SiH2Cl2 adsorbed on bare α-Al2O3(1-102), coverage 0.82 per nm², intact by HSE06-D3//r2SCAN+rVV10 (remark: not checked against measurements) -> adsorption energy E_ads (negative = exothermic) -2.41 eV
non-crystalline In-Ga oxide of metal composition In:Ga = 3:1, O atom (bonded to 3 In; 3.75 Å from the defect) at an O vacancy (charge +2; the missing O was bonded to 3 In and 1 Ga; nearest metals Ga at 2.0 Å, In at 2.3 Å, In at 2.7 Å, In at 2.8 Å and In at 3.1 Å) by r2SCAN meta-GGA (remark: not checked against measurements; a learned potential made the glass; without the cell's charged background, about 0.2 eV higher per unit of positive charge; with the core hole its sign may differ) -> ΔE_B(O 1s, initial state) with respect to the pristine-film O average -0.50 eV, initial-state ΔBE(O 1s) vs. the same atom without the defect -0.11 eV